LDA gives Ni8Sn2Sb (001) [Immm] (10.9 Å thick) (remark: doubtful: it includes the strain energy of another functional's geometry) a surface energy per unit area of 2.23 J/m2. BEEF-vdW gives SrMg2As2 (10-11) [P-3m1] (13.5 Å thick) a surface energy per unit area of 0.55 J/m2.